Computed values

At the MACE-MPA-0 (machine-learned potential) level, YIn3N4 in R-3m, No. 166 shows a mean atomic volume of 13.6 Å³ per atom.